Calculated properties

compound, case, functional, WBI(Ge–N_leaving), IAO net charge q(Ge) of the central atom [e], q_IAO(leaving N) [e], Wiberg bond index of the newly formed Ge–O bond
first intermediate in the aqueous cleavage of the Ge-N bond of GeF3-NHGe(OH)3 (a cluster model of the oxidised surface of a nitride of Ge) by HF, "3 further explicit waters, etchant at 1 mol/L, associative path; at this point: adduct", ωB97M-V/SMD//B3LYP-D4, 0.83, 1.85, -1.09, 0.44
the third intermediate in the aqueous cleavage of the Ge-N bond of GeF3-NH2 (a cluster model of the oxidised surface of a nitride of Ge) by H2O2 (keeping its O-O bond), "3 further explicit waters, etchant at 1 mol/L, associative path; at this point: adduct", ωB97M-V/SMD//B3LYP-D4, 0.55, 1.86, -0.75, 0.71